{"compound": "anatase cell of 8 TiO2 units in which aluminum replaces 2 of the titanium atoms and 1 oxygen atom is missing", "system": "lowest arrangement found, (101) film at -2% biaxial strain, space group P1, the ideal anatase cell's axes", "method": "DFT-LDA", "remark": "the same calculation in r2SCAN+rVV10 missed its lab check; the anatase cell may be better seen as another phase, as it has trigonal-prismatic sites; the anatase cell is partly reconstructed; functionals give different space groups; for one orientation of the dopants; r2SCAN+rVV10 missed a lab check of how strain shifts anatase's soft mode", "soft-mode fraction of the ionic dielectric constant along c": 0.10}
{"compound": "TiO2:Mg (anatase, 1 Mg_Ti and 1 Mg_int in 8 formula units)", "system": "minimum-energy configuration among those examined, symmetry P1, at zero applied stress, ideal anatase axes ordered a ≤ b", "method": "DFT-LDA", "remark": "the same calculation in r2SCAN+rVV10 missed its lab check; the cell is polar, so this may be a frozen ferroelectric's response", "soft-mode fraction of the ionic dielectric constant along c": 0.10}